hydroxylated α-cristobalite SiO2(101) with 4.9 single silanols per nm², reaction O-Co(C5H5)* + iPrOH → O-Co(OiPr)* + CpH (co-reactant's ligand exchange; following O-H* + CoCp2 → O-Co(C5H5)* + CpH; the grafted Co is bonded to one O and one OH of the surface), periodic surface cell, 1.63 nm² by ωB97M-V//r2SCAN+rVV10 (remark: not checked against measurements; a second program differs on some of this step's energies; the reference surface isn't in its lowest form; the reference surface relaxed to a lower form) → reaction energy (from the separated reactants to the separated products) 0.51 eV, reaction energy (from the separated reactants to the adsorbed products, before desorption) -0.18 eV, desorption energy of the gaseous product 0.69 eV
baddeleyite-type HfO2, barium at the hafnium position next to an oxygen vacancy defect (Ba_Hf–v_O), lowest-energy structure taken separately for each charge by r2SCAN (remark: not checked against measurements) → transition level above valence band (0/-1) 3.91 eV, pressure coefficient of the transition level's height above the valence band (0/-1) 17 meV/GPa, pressure coefficient of the transition level's depth below the conduction band (0/-1) -11 meV/GPa
zinc-blende InP (F-43m), tin at the indium position next to a phosphorus vacancy defect (Sn_In–v_P), charge 0, atom: P with 3 In at 2.56 to 2.57 Å and 1 Sn at 2.64 Å, 2.6 Å from the defect by HSE06 ΔSCF on r2SCAN geometries (remark: such values missed their lab check, which had only other elements; one k-point can split like atoms by about 0.3 eV) → core-level P 2p binding-energy shift (relative to the perfect crystal) -0.05 eV
non-crystalline In–Ga–Zn oxide with [In]:[Ga]:[Zn] = 2:1:3, O atom (of a hydroxyl; neighbours Zn at 2.02 Å (which has 5 O), In at 2.17 Å (6 O), Zn at 2.18 Å (5 O); H at 0.981 Å; 0.98 Å from the defect) at interstitial H (charge +1; as a hydroxyl; nearest metals Zn at 2.4 Å, Ga at 2.4 Å, In at 2.4 Å, Zn at 2.6 Å and In at 2.7 Å), broadening width 1 eV, energies corrected to reproduce the experimental peak in ZnO by r2SCAN with half a core hole (remark: such values missed their lab check; a learned potential made the glass; includes a lasting rearrangement of the glass) → onset of the O K-edge absorption (where the cross-section reaches 0.25 Mb) 533.74 eV, centroid of the O K-edge absorption (over 528 to 548 eV) 540.19 eV, peak energy of the O K-edge absorption (1st of 2 peaks) 537.9 eV, peak energy of the O K-edge absorption (2nd of 2 peaks) 540.1 eV
gaseous Ru(acac), name: (acetylacetonato)ruthenium by binary-encounter-Bethe (BEB) theory on G0W0 levels//ωB97X-D3(BJ) (remark: not checked against measurements; a ground state's spin is unsure) → total electron-impact ionization cross section at 8 eV 0.680 Å², total electron-impact ionization cross section at 10 eV 2.18 Å², total electron-impact ionization cross section at 12 eV 3.81 Å², total electron-impact ionization cross section at 15 eV 6.52 Å², total electron-impact ionization cross section at 20 eV 11.6 Å², total electron-impact ionization cross section at 30 eV 18.5 Å²
NiSi2 (Fm-3m), titanium at an interstitial site next to a nickel vacancy defect (Ti_i–v_Ni), in a hole beside the vacant site by r2SCAN + defect scattering theory (remark: not checked against measurements; the real crystal may never be dilute in its defects) → residual resistivity in the dilute limit 22.3 μΩ cm per at.%
rutile SnO2 (P42/mnm), Ag on Sn's site, charge -1, spin 1, about D2h symmetry, nucleus: O with 2 Sn at 2.02 Å and 1 Ag at 2.14 Å, 2.14 Å from the atom with the most spin, mean of 4 alike by DD-PBE0 on HSE06 geometries → isotropic ¹⁷O hyperfine coupling a -37.8 MHz, axial ¹⁷O hyperfine coupling b (A∥ = a + 2b) -15.0 MHz, quadrupole coupling eQVzz/h of ¹⁷O 7.49 MHz, net spin on the atom (in its Voronoi cell) 0.176 electrons
non-crystalline In–Ga–Zn oxide with [In]:[Ga]:[Zn] = 1:2:1, O atom (bonded to 1 In and 2 Ga; 3.64 Å from the defect) at interstitial H (charge +1; as a hydroxyl; nearest metals Ga at 2.4 Å, Ga at 2.8 Å, Ga at 2.8 Å, Zn at 2.8 Å and Ga at 2.9 Å) by r2SCAN (remark: such values missed their lab check; a learned potential made the glass; includes a lasting rearrangement of the glass) → quadrupole coupling C_Q of ¹⁷O 5.00 MHz, field-gradient asymmetry η 0.37
aqueous reaction Si(NH2)F2-N(SiH3)2 + H2F3⁻ (Si–N scission, SiN_x cluster model), 1 M etchant, 3 more waters treated explicitly, associative channel by PBE0-D3(BJ)/SMD//B3LYP-D4 (remark: this method missed its lab check) → Gibbs energy of the fourth transition state relative to the separated reactants (2 H transfers, 25 °C) -42.8 kJ/mol, Gibbs energy of the fourth intermediate relative to the separated reactants (adduct, 25 °C) -76.3 kJ/mol, Gibbs energy of the fifth transition state relative to the separated reactants (Si-N breaks, 25 °C) -51.4 kJ/mol, Gibbs energy of the product complex relative to the separated reactants (25 °C) -120.8 kJ/mol
ordered In0.25Al0.75As (P-43m), selenium at the arsenic position (Se_As), ordered alloy, at the chemical-potential limit that minimizes the defect formation energy, μ_Se = -1.18 eV and μ_As = -0.5 eV referenced to the elements by r2SCAN with HSE06 band edges (remark: not checked against measurements) → formation energy with Fermi level at valence band top (charge +1) -0.67 eV, formation energy with Fermi level at valence band top (charge -1) 3.67 eV, formation energy with Fermi level in mid gap 0.41 eV
amorphous Ga-Zn mixed oxide with a molar Ga-to-Zn ratio of 1:1, Zn atom (neighbours O at 1.96, 2.01, 2.02 and 2.03 Å; nearest metal Zn at 2.80 Å; 1.61 Å from the defect) at an O vacancy (charge +2; the missing O was bonded to 2 Ga and 1 Zn; nearest metals Zn at 1.6 Å, Ga at 2.2 Å, Ga at 2.6 Å, Zn at 3.2 Å and Ga at 3.3 Å) by LAK on r2SCAN geometries (remark: such values missed their lab check; a learned potential made the glass; includes a lasting rearrangement of the glass) → quadrupole coupling C_Q of ⁶⁷Zn -16.6 MHz, field-gradient asymmetry η 0.56
reaction Ir(MeCp)(cod)(g) + 9/2 CH3CH(CH3)OH(g) → Ir(s) + 9/2 CH3C(CH2)OH(g) + 7 C2H4(g), cod: 1,5-cyclooctadiene by ωB97M-V with measured sublimation enthalpies (remark: this method missed its lab check) → reaction enthalpy at 298 K 6.90 eV
non-crystalline In–Ga–Zn oxide with [In]:[Ga]:[Zn] = 4:1:1, O atom (bonded to 1 In, 1 Ga and 1 Zn; to 1 In, 1 Ga and 2 Zn without the defect; 3.32 Å from the defect) at an O vacancy (charge +2; the missing O was bonded to 3 In; nearest metals In at 2.3 Å, In at 2.5 Å, In at 2.8 Å, In at 3.0 Å and In at 3.1 Å) by r2SCAN (remark: not checked against measurements; a learned potential made the glass; without the cell's charged background, about 0.2 eV higher per unit of positive charge; with the core hole its sign may differ) → initial-state O 1s binding-energy shift (relative to its element's mean in the defect-free film) 0.65 eV, initial-state O 1s binding-energy shift (relative to the same atom without the defect) -0.03 eV
a-InGaZnO4, reaction Zn-O + NH3 → Zn-NH2 + H-O of one molecule with one Zn-O bond, at one 1.95 Å bond picked for a low transition state and for a low product, with the attacked Zn bonded to 4 O, and the leaving O to 2 Zn, 1 Ga and 1 In at angles of 90°, 104° and 157° to the bond by r2SCAN on r2SCAN+rVV10 geometries (remark: barely checked against measurements; a learned potential made the glass; other bonds change too; probably about 0.2 eV too low, to judge by coupled cluster on molecules; the search is unsure in glasses with a metal; includes the molecule's move from another atom, where it may react more easily; the attacked bond doesn't fully break; a higher saddle may lie on the way) → activation barrier (from the molecule's lowest state beside the bond) 0.85 eV
monoclinic ZrO2 (P21/c), niobium at the zirconium position next to fluorine at an interstitial site (Nb_Zr–F_i), charge -2, spin 1, about C1 symmetry, nucleus: Nb with 7 O at 2.07 to 2.35 Å, part of the defect and with the most spin by PBEsol on HSE06 geometries (remark: not checked against measurements) → quadrupole coupling eQVzz/h of ⁹³Nb -54.4 MHz
ordered Hf0.5Zr0.5O2 (Pc), lanthanum at the zirconium position next to nitrogen at the oxygen position (La_Zr–N_O), ordered alloy, lowest-energy configuration for each charge state by HSE06 (remark: not checked against measurements) → change in formation energy at a hydrostatic volume change of -1.5% (charge 0) 261 meV, change in formation energy at a hydrostatic volume change of +1.5% (charge 0) -253 meV, change in formation energy at -2% biaxial strain in the (001) plane (charge 0) 384 meV, change in formation energy at +2% biaxial strain in the (001) plane (charge 0) -345 meV, change in formation energy at -1% strain under uniaxial stress along [100] (charge 0) 88 meV, change in formation energy at +1% strain under uniaxial stress along [100] (charge 0) -84 meV
Mo (Im-3m), randomly distributed substitutional Br on Mo sites, c = 6.0/100 per lattice site, no phonons, direction-averaged by PBEsol + Kubo-Greenwood → residual resistivity 49.7 μΩ cm, residual resistivity per defect concentration 8.3 μΩ cm per % of sites
hexagonal La2O3 (P-3m1), Y on La's site, charge -1, spin 1/2, about Cs symmetry, nucleus: O with 1 Y at 2.28 Å and 3 La at 2.30 to 2.35 Å, 4.57 Å from the atom with the most spin by HSE06 (remark: the defect's images may have set the spin's place) → principal ¹⁷O hyperfine value (smallest in size) 1.26 MHz, principal ¹⁷O hyperfine value (middle in size) 1.34 MHz, principal ¹⁷O hyperfine value (largest in size) -9.12 MHz, core-polarization part of the isotropic ¹⁷O hyperfine coupling 2.43 MHz
CoSi (P213), B bound to the Si vacancy, 7 Co and 6 Si around the boron atom by RPBE on rescaled r2SCAN geometries (remark: not checked against measurements) → binding energy of interstitial B to the vacancy (positive if they attract, without zero-point energy) 3.57 eV, binding energy of interstitial B to the vacancy (positive if they attract, with zero-point energy from r2SCAN) 3.64 eV
Mo substituting for Al at the Σ3 (111)[1-10] symmetric tilt grain boundary in CsCl-type RhAl, one solute atom per 0.61 nm² by PBEsol (remark: not checked against measurements; the fracture surfaces are metastable) → Rice-Wang change in the work of separation per solute atom (negative if embrittling) (solute at its most stable site on either fracture surface) -1.46 eV
amorphous HfO2 on an amorphous In3GaZn2O8 substrate, O vacancy (charge 0; 0.5 Å into the amorphous In3GaZn2O8 from the interface; nearest its centre are Ga at 1.4 Å, Zn at 1.6 Å and Hf at 2.1 Å) in a stack by PBEsol on HSE06 geometries (remark: atoms' shifts narrowly missed their lab check; one small model of the interface) → initial-state O 1s binding-energy shift caused by the defect (one atom 2.8 Å from the defect's centre, the higher in value of 2 sorts there) 0.00 eV, initial-state O 1s binding-energy shift caused by the defect (one atom 2.9 Å from the defect's centre) 0.09 eV, initial-state O 1s binding-energy shift caused by the defect (one atom 3.1 Å from the defect's centre, the 3rd highest in value of 3 sorts there) -0.16 eV, initial-state O 1s binding-energy shift caused by the defect (one atom 3.1 Å from the defect's centre, the 2nd highest in value of 3 sorts there) -0.07 eV, initial-state O 1s binding-energy shift caused by the defect (one atom 3.1 Å from the defect's centre, the highest in value of 3 sorts there) 0.01 eV, initial-state O 1s binding-energy shift caused by the defect (one atom 3.3 Å from the defect's centre) -0.15 eV
rhombohedral LaAlO3 (R-3c), S_i diffusion, path: the lowest for long-range travel along one line, charge +2 by HSE06 (remark: rough, as the host's stress is far from linear; a rival form or path lies close; an unconfirmed saddle; not checked against measurements) → lowest principal value of the saddle's elastic dipole less the ground state's orientation average (positive if it expands the crystal) -0.2 eV, middle principal value of the saddle's elastic dipole less the ground state's orientation average (positive if it expands the crystal) 2.5 eV, highest principal value of the saddle's elastic dipole less the ground state's orientation average (positive if it expands the crystal) 12.5 eV
zinc-blende Si0.5Ge0.5, manganese at an interstitial site (Mn_i), an ordered alloy, charge 0, spin 3/2, about C3v symmetry, nucleus: Si with 4 Ge at 2.40 Å, 4.59 Å from the atom with the most spin, mean of 6 alike by HSE06 (remark: the ground state is unsure; the isotropic part lacks core polarization) → principal ²⁹Si hyperfine value (smallest in size) 3.06 MHz, principal ²⁹Si hyperfine value (middle in size) 3.83 MHz, principal ²⁹Si hyperfine value (largest in size) 3.96 MHz
Mg substituting on the Al site at the (211) twin interface in the θ phase CuAl2, 0.74 nm² per solute atom by r2SCAN (remark: not checked against measurements) → Rice-Wang change in the work of separation per solute atom (negative if embrittling) (solute left where the cleavage finds it) -0.07 eV, change in the work of separation per area (solute left where the cleavage finds it) -0.02 J/m², free-surface segregation energy from a substitutional site in bulk CuAl2 (negative if bound) (solute left where the cleavage finds it) -0.37 eV